{"formula": "trigonal PbCaSeO6", "sg": "P312, No. 149", "xc": "DFT (r2SCAN)", "formation energy [eV/atom]": -1.40}
{"formula": "tetragonal Zr3Sr4O10", "sg": "I4/mmm, No. 139", "xc": "DFT-LDA", "remark": "doubtful: it includes the strain energy of another functional's geometry", "formation energy [eV/atom]": -3.67}
{"formula": "rhombohedral RhIr3CaBa", "sg": "R-3m, No. 166", "xc": "BLYP", "remark": "doubtful: it includes the strain energy of another functional's geometry", "formation energy [eV/atom]": -0.35}
{"formula": "orthorhombic Bi2NaLiTe4", "sg": "Imma, No. 74", "case": "Imma configuration, 46% heteroatomic pairs", "xc": "SOGGA", "remark": "doubtful: it includes the strain energy of another functional's geometry", "formation energy [eV/atom]": -0.48}
{"formula": "rhombohedral CoAuS2", "sg": "R-3m, No. 166", "xc": "MACE-MPA-0 (machine-learned potential)", "formation energy [eV/atom]": -0.31}
{"formula": "Rb2AgBr7", "sg": "I4/mmm", "xc": "MS1", "formation energy [eV/atom]": -0.91}
{"formula": "tetragonal CdPt2Cr", "sg": "P4/mmm, No. 123", "xc": "DFT (PBEsol)", "formation energy [eV/atom]": -0.29}
{"formula": "orthorhombic Cu3MnTe2Se2", "sg": "Cmm2, No. 35", "xc": "DFT (r2SCAN)", "formation energy [eV/atom]": -0.28}